Calculated properties

| formula | space group | case | functional | remark | result |
|---|---|---|---|---|---|
| a-InGaZnO4 at a low density of 4.75 g/cm³ | - | O atom (bonded to 2 In and 1 Ga; 2.72 Å from the defect) at an O vacancy holding one H (charge +1; as H on metal; the missing O was bonded to 1 In, 1 Ga and 1 Zn; nearest metals Zn at 1.8 Å, Ga at 2.2 Å, In at 2.2 Å, Ga at 3.2 Å and Zn at 3.7 Å) | DFT (r2SCAN) | not checked against measurements; a learned potential made the glass; without the cell's charged background, about 0.2 eV higher per unit of positive charge; with the core hole its sign may differ | initial-state O 1s core-level binding energy shift relative to the O average in the defect-free film -0.04 eV; initial-state oxygen 1s core-electron binding energy minus that of the same atom without the defect -0.13 eV |
| TiSi2 (titanium disilicide) | Fddd | boron trapped by the titanium vacancy, B neighbouring 4 Si and 2 Ti, vacancy creation included, B from B2H6 precursor giving off H2, Ti removed to its elemental phase | DFT (r2SCAN) | not checked against measurements | energy of solution ΔE_sol (ZPE not included) 4.58 eV; heat of solution with zero-point correction 4.25 eV |